At the rev-vdW-DF2//r2SCAN+rVV10 level, the reaction Al(CH3COO)3* → Al vacancy + Al(CH3COO)3(g) at a top Al atom (originally bonded to 3 O and 3 F) on fluorinated α-Al2O3(0001), with 15.3 F per nm² (1.37 nm² cell) (remark: not checked against measurements) shows an energy change on desorption of the etch product of 2.53 eV.
At the ωB97M-V//r2SCAN+rVV10 level, the reaction Zr(NMe2)* + 3 F* → Zr vacancy + ZrF3(NMe2)(g) at a top Zr atom (originally bonded to 6 F; already out on the surface, 6.4 Å from its lattice site) on F-covered monoclinic ZrO2(-111), 18.0 F atoms/nm² (in a rebuilt form of the surface, 1.33 nm² cell) (remark: not checked against measurements; includes a rearrangement of the surface; the surface has many rebuilt forms, and lower ones may exist; the surface is metastable, as it has a lower form) shows an energy change on desorption of the etch product of 2.99 eV.
At the RPBE//r2SCAN+rVV10 level, the reaction Sn(NH2)3* + F* → Sn vacancy + SnF(NH2)3(g) at a top Sn atom (originally bonded to 6 F) on SnF4(001) (1.65 nm² cell) (remark: not checked against measurements) shows an energy change on desorption of the etch product of 2.87 eV.
At the RPBE//r2SCAN+rVV10 level, the reaction Sr(acnac)2* → Sr vacancy + Sr(acnac)2(g) (acnac = 4-iminopent-2-en-2-olate) at a top Sr atom (originally bonded to 7 F) on SrF2(111) facet (1.29 nm² cell) (remark: not checked against measurements) shows an energy change on desorption of the etch product of 1.87 eV.
According to HSE06-D3(BJ)//r2SCAN+rVV10, the reaction La(PF3)* + 3 Cl* → La vacancy + LaCl3(PF3)(g) at a top La atom (originally bonded to 8 Cl) on LaCl3(10-10) facet (1.96 nm² cell) (remark: not checked against measurements) has an energy change on desorption of the etch product of 5.19 eV.
At the RPBE//r2SCAN+rVV10 level, the reaction Zr(HCOO)3* + F* → ZrF(HCOO)3(g) at the added Zr atom (originally bonded to 6 F) on (100) surface of β-ZrF4 with one ZrF4 unit added (1.54 nm² cell) (remark: not checked against measurements) shows an energy change on desorption of the etch product of 0.48 eV.